Calculated properties

anisotropic Eliashberg theory in r2SCAN run on L12 ScRh3 finished: anisotropic Eliashberg T_c (r2SCAN) = 0.9 K
DFT-r2SCAN run on Ba2PtSiO6 in Pnma finished: average volume per atom = 15 A^3/atom